DFT results

Si2CN4 (Aea2), Hf on Si's site / r2SCAN with HSE06 band edges (remark: the carriers may be the host's own; a charge may not be stable; a further charge may be stable) / lowest stable charge state q -2 e
wurtzite CdSe, Re_Cd defect / hybrid DFT (HSE06) / lowest stable charge state q 0.00 e
In3AlAs4 (P-43m), Pd_In defect, chemically ordered alloy / DD-RSH-CAM / lowest stable charge state q -1 e
Zn4SeS3 (P-43m), interstitial As, an ordered alloy / hybrid DFT (HSE06) (remark: a lower state may be missing; this method missed its lab check) / lowest stable charge state q -1 e